First-principles data

Within MACE-MPA-0 (machine-learned potential), monoclinic InGaAlSbAs2 (C2) is found to have a volume of 27.4 Å³/atom. Within LDA, Te replacing S (TeS) (next to 2 Sn and 1 Ti) in rhombohedral TiSn3S8 (R-3m) (1/16 substitution) (remark: doubtful: it includes the strain energy of another functional's geometry) is found to have a substitution energy of 0.84 eV. Within GGA-PBEsol, the (110) surface of CoSi2 (P4/mmm) (9.5 Å film) is found to have a net magnetic moment of 0.00 μB/atom. rhombohedral ordered CdS0.5Se0.5 (R-3m) was studied in PBE+D4 (remark: doubtful), where its density of states within about 0.2 eV of the Fermi level equals 0.107 states/eV per atom.